C10H16N10S2Zn (C2/c) by r2SCAN+rVV10 shifted to the HSE06 gap -> direct-transition absorption onset at α = 1 × 10⁴ cm⁻¹ 5.71 eV, calculated onset–gap separation (E_onset − E_gap) 0.05 eV, direct-transition absorption onset at α = 10 × 10⁴ cm⁻¹ 5.82 eV, absorption coefficient at 589 nm from direct transitions 0.00 per μm, theoretical maximum power conversion efficiency of a 0.5 μm thick solar cell from direct absorption 0.0 %
RaHgF4 (C2/c) by r2SCAN shifted to the HSE06 gap -> direct-transition absorption onset at α = 1 × 10⁴ cm⁻¹ 5.21 eV, calculated onset–gap separation (E_onset − E_gap) 0.85 eV, direct-transition absorption onset at α = 10 × 10⁴ cm⁻¹ 5.97 eV, absorption coefficient at 589 nm from direct transitions 0.00 per μm, theoretical maximum power conversion efficiency of a 0.5 μm thick solar cell from direct absorption 0.0 %
C3H9N9O2 (P21) by r2SCAN+rVV10 shifted to the HSE06 gap -> direct-transition absorption onset at α = 1 × 10⁴ cm⁻¹ 4.55 eV, calculated onset–gap separation (E_onset − E_gap) 0.11 eV, direct-transition absorption onset at α = 10 × 10⁴ cm⁻¹ 4.55 eV, absorption coefficient at 589 nm from direct transitions 0.00 per μm, theoretical maximum power conversion efficiency of a 0.5 μm thick solar cell from direct absorption 0.0 %
C8H7BrN4 (Pca21) by r2SCAN+rVV10 shifted to the HSE06 gap -> direct-transition absorption onset at α = 1 × 10⁴ cm⁻¹ 4.45 eV, calculated onset–gap separation (E_onset − E_gap) 0.00 eV, direct-transition absorption onset at α = 10 × 10⁴ cm⁻¹ 4.50 eV, absorption coefficient at 589 nm from direct transitions 0.00 per μm, theoretical maximum power conversion efficiency of a 0.5 μm thick solar cell from direct absorption 0.0 %
C15H8ClNO2 (P-1) by r2SCAN+rVV10 shifted to the HSE06 gap -> direct-transition absorption onset at α = 1 × 10⁴ cm⁻¹ 3.33 eV, calculated onset–gap separation (E_onset − E_gap) 0.07 eV, direct-transition absorption onset at α = 10 × 10⁴ cm⁻¹ 3.41 eV, absorption coefficient at 589 nm from direct transitions 0.00 per μm, theoretical maximum power conversion efficiency of a 0.5 μm thick solar cell from direct absorption 2.0 %
Mg3Ni3MnO8 (R-3m) by r2SCAN+U shifted to the HSE06 gap -> direct-transition absorption onset at α = 1 × 10⁴ cm⁻¹ 4.21 eV, calculated onset–gap separation (E_onset − E_gap) 0.38 eV, direct-transition absorption onset at α = 10 × 10⁴ cm⁻¹ 4.39 eV, absorption coefficient at 589 nm from direct transitions 0.00 per μm, theoretical maximum power conversion efficiency of a 0.5 μm thick solar cell from direct absorption 0.0 %
Na3Ga(HPO4)(PO4)(OH) (C2/m) by r2SCAN shifted to the HSE06 gap -> direct-transition absorption onset at α = 1 × 10⁴ cm⁻¹ 7.39 eV, calculated onset–gap separation (E_onset − E_gap) 1.30 eV, direct-transition absorption onset at α = 10 × 10⁴ cm⁻¹ 8.09 eV, absorption coefficient at 589 nm from direct transitions 0.00 per μm, theoretical maximum power conversion efficiency of a 0.5 μm thick solar cell from direct absorption 0.0 %
LiTl2SrBr5 (Cmc21) by r2SCAN shifted to the HSE06 gap + SOC -> direct-transition absorption onset at α = 1 × 10⁴ cm⁻¹ 3.60 eV, calculated onset–gap separation (E_onset − E_gap) 0.10 eV, direct-transition absorption onset at α = 10 × 10⁴ cm⁻¹ 4.02 eV, absorption coefficient at 589 nm from direct transitions 0.00 per μm, theoretical maximum power conversion efficiency of a 0.5 μm thick solar cell from direct absorption 0.9 %
CuNbO3Cl (P-1) by r2SCAN shifted to the HSE06 gap -> direct-transition absorption onset at α = 1 × 10⁴ cm⁻¹ 3.22 eV, calculated onset–gap separation (E_onset − E_gap) 0.08 eV, direct-transition absorption onset at α = 10 × 10⁴ cm⁻¹ 3.25 eV, absorption coefficient at 589 nm from direct transitions 0.00 per μm, theoretical maximum power conversion efficiency of a 0.5 μm thick solar cell from direct absorption 2.5 %
FeWCl5 (C2/c) by r2SCAN+U+rVV10 shifted to the HSE06 gap -> direct-transition absorption onset at α = 1 × 10⁴ cm⁻¹ 3.02 eV, calculated onset–gap separation (E_onset − E_gap) 0.08 eV, direct-transition absorption onset at α = 10 × 10⁴ cm⁻¹ 4.71 eV, absorption coefficient at 589 nm from direct transitions 0.00 per μm, theoretical maximum power conversion efficiency of a 0.5 μm thick solar cell from direct absorption 3.9 %
C15H10F2O (P-1) by r2SCAN+rVV10 shifted to the HSE06 gap -> direct-transition absorption onset at α = 1 × 10⁴ cm⁻¹ 3.29 eV, calculated onset–gap separation (E_onset − E_gap) 0.48 eV, direct-transition absorption onset at α = 10 × 10⁴ cm⁻¹ 3.35 eV, absorption coefficient at 589 nm from direct transitions 0.00 per μm, theoretical maximum power conversion efficiency of a 0.5 μm thick solar cell from direct absorption 2.7 %
Cs2Ba2TeO6 (C2/m) by r2SCAN shifted to the HSE06 gap -> direct-transition absorption onset at α = 1 × 10⁴ cm⁻¹ 4.38 eV, calculated onset–gap separation (E_onset − E_gap) 0.71 eV, direct-transition absorption onset at α = 10 × 10⁴ cm⁻¹ 4.93 eV, absorption coefficient at 589 nm from direct transitions 0.00 per μm, theoretical maximum power conversion efficiency of a 0.5 μm thick solar cell from direct absorption 0.0 %
β-lead tellurite by r2SCAN shifted to the HSE06 gap -> direct-transition absorption onset at α = 1 × 10⁴ cm⁻¹ 4.14 eV, calculated onset–gap separation (E_onset − E_gap) 0.31 eV, direct-transition absorption onset at α = 10 × 10⁴ cm⁻¹ 4.27 eV, absorption coefficient at 589 nm from direct transitions 0.00 per μm, theoretical maximum power conversion efficiency of a 0.5 μm thick solar cell from direct absorption 0.0 %
tantalum oxytrifluoride (P42/mnm) by r2SCAN+rVV10 shifted to the HSE06 gap -> direct-transition absorption onset at α = 1 × 10⁴ cm⁻¹ 5.89 eV, calculated onset–gap separation (E_onset − E_gap) 0.22 eV, direct-transition absorption onset at α = 10 × 10⁴ cm⁻¹ 5.92 eV, absorption coefficient at 589 nm from direct transitions 0.00 per μm, theoretical maximum power conversion efficiency of a 0.5 μm thick solar cell from direct absorption 0.0 %
SrCdCoF6 (P-31c) by r2SCAN+U shifted to the HSE06 gap -> direct-transition absorption onset at α = 1 × 10⁴ cm⁻¹ 5.91 eV, calculated onset–gap separation (E_onset − E_gap) 1.60 eV, direct-transition absorption onset at α = 10 × 10⁴ cm⁻¹ 7.60 eV, absorption coefficient at 589 nm from direct transitions 0.00 per μm, theoretical maximum power conversion efficiency of a 0.5 μm thick solar cell from direct absorption 0.0 %
Cs3PmNb2O8 (P-3m1) by r2SCAN shifted to the HSE06 gap (remark: 4f levels left out) -> direct-transition absorption onset at α = 1 × 10⁴ cm⁻¹ 5.96 eV, calculated onset–gap separation (E_onset − E_gap) 0.10 eV, direct-transition absorption onset at α = 10 × 10⁴ cm⁻¹ 6.38 eV, absorption coefficient at 589 nm from direct transitions 0.00 per μm, theoretical maximum power conversion efficiency of a 0.5 μm thick solar cell from direct absorption 0.0 %
Na2PdSnF8 (P-1) by r2SCAN shifted to the HSE06 gap -> direct-transition absorption onset at α = 1 × 10⁴ cm⁻¹ 3.71 eV, calculated onset–gap separation (E_onset − E_gap) 0.08 eV, direct-transition absorption onset at α = 10 × 10⁴ cm⁻¹ 6.96 eV, absorption coefficient at 589 nm from direct transitions 0.00 per μm, theoretical maximum power conversion efficiency of a 0.5 μm thick solar cell from direct absorption 0.5 %
PbCdMn2Br8 (P2/m) by r2SCAN+U+rVV10 shifted to the HSE06 gap -> direct-transition absorption onset at α = 1 × 10⁴ cm⁻¹ 3.78 eV, calculated onset–gap separation (E_onset − E_gap) 0.42 eV, direct-transition absorption onset at α = 10 × 10⁴ cm⁻¹ 4.25 eV, absorption coefficient at 589 nm from direct transitions 0.00 per μm, theoretical maximum power conversion efficiency of a 0.5 μm thick solar cell from direct absorption 0.3 %
Na2SrMnV2O8 (P21/c) by r2SCAN+U shifted to the HSE06 gap -> direct-transition absorption onset at α = 1 × 10⁴ cm⁻¹ 3.53 eV, calculated onset–gap separation (E_onset − E_gap) 0.17 eV, direct-transition absorption onset at α = 10 × 10⁴ cm⁻¹ 3.67 eV, absorption coefficient at 589 nm from direct transitions 0.00 per μm, theoretical maximum power conversion efficiency of a 0.5 μm thick solar cell from direct absorption 1.2 %
KCaYCl6 (P-31c) by r2SCAN+rVV10 shifted to the HSE06 gap -> direct-transition absorption onset at α = 1 × 10⁴ cm⁻¹ 6.80 eV, calculated onset–gap separation (E_onset − E_gap) 0.08 eV, direct-transition absorption onset at α = 10 × 10⁴ cm⁻¹ 6.90 eV, absorption coefficient at 589 nm from direct transitions 0.00 per μm, theoretical maximum power conversion efficiency of a 0.5 μm thick solar cell from direct absorption 0.0 %
K4AuBrCl2 (P2/m) by r2SCAN+rVV10 shifted to the HSE06 gap -> direct-transition absorption onset at α = 1 × 10⁴ cm⁻¹ 3.73 eV, calculated onset–gap separation (E_onset − E_gap) 0.00 eV, direct-transition absorption onset at α = 10 × 10⁴ cm⁻¹ 3.90 eV, absorption coefficient at 589 nm from direct transitions 0.00 per μm, theoretical maximum power conversion efficiency of a 0.5 μm thick solar cell from direct absorption 0.4 %
CoMnGaO4 (P4122) by r2SCAN+U shifted to the HSE06 gap -> direct-transition absorption onset at α = 1 × 10⁴ cm⁻¹ 3.48 eV, calculated onset–gap separation (E_onset − E_gap) 0.20 eV, direct-transition absorption onset at α = 10 × 10⁴ cm⁻¹ 3.61 eV, absorption coefficient at 589 nm from direct transitions 0.00 per μm, theoretical maximum power conversion efficiency of a 0.5 μm thick solar cell from direct absorption 1.3 %
GaTeBr (Cmc21) by r2SCAN+rVV10 shifted to the HSE06 gap -> direct-transition absorption onset at α = 1 × 10⁴ cm⁻¹ 3.03 eV, calculated onset–gap separation (E_onset − E_gap) 0.11 eV, direct-transition absorption onset at α = 10 × 10⁴ cm⁻¹ 3.37 eV, absorption coefficient at 589 nm from direct transitions 0.00 per μm, theoretical maximum power conversion efficiency of a 0.5 μm thick solar cell from direct absorption 4.0 %
C11H8FN3O (Pc) by r2SCAN+rVV10 shifted to the HSE06 gap -> direct-transition absorption onset at α = 1 × 10⁴ cm⁻¹ 3.22 eV, calculated onset–gap separation (E_onset − E_gap) 0.19 eV, direct-transition absorption onset at α = 10 × 10⁴ cm⁻¹ 3.31 eV, absorption coefficient at 589 nm from direct transitions 0.00 per μm, theoretical maximum power conversion efficiency of a 0.5 μm thick solar cell from direct absorption 2.5 %